Computed values

Compound & Space group & Theory & Remark & Formation energy per atom [eV per atom] \\
\hline
Li4AgCl5 & R-3m & DFT-HSE06 & - & -1.66 \\
La2GdAl3Te6 & P1 & MACE-MPA-0 (machine-learned potential) & - & -1.01 \\
Hf2MoIn & P4/mmm & optB86b-vdW & - & -0.23 \\
Pd6In3Tl2Ga & Cmmm & DFT-PBEsol & - & -0.39 \\
La3ScO6 & R-3 & DFT-r2SCAN & - & -3.72 \\
NbSi & Pm-3m & DFT-HSE06 & doubtful: it includes the strain energy of another functional's geometry & -0.18 \\
MgHgTe2 & P3m1 & DFT-r2SCAN & - & -0.62 \\
Mo3C & Immm & DFT-r2SCAN & - & 0.01 \\
Ti2MoNbRu4 & P4/mmm & r2SCAN+D3(BJ) & - & -0.38 \\
Pb2MnO3 & Immm & DFT-HSE06 & not the ground state & -1.04 \\
Ag2GeS2Te & Imm2 & DFT-r2SCAN & - & -0.24 \\
CaBe5As4 & P-3m1 & DFT (LDA) & - & -0.30 \\
Rh4TiAl5 & P4/mmm & DFT-HSE06 & doubtful: it includes the strain energy of another functional's geometry & -1.17 \\
Sr3VBiO8 & R3m & TM & - & -2.37 \\
BaSrCa2Sb2O & I4mm & MS2 & - & -1.73 \\
Mg2LaZn4 & I4/mmm & DFT-r2SCAN & - & -0.25 \\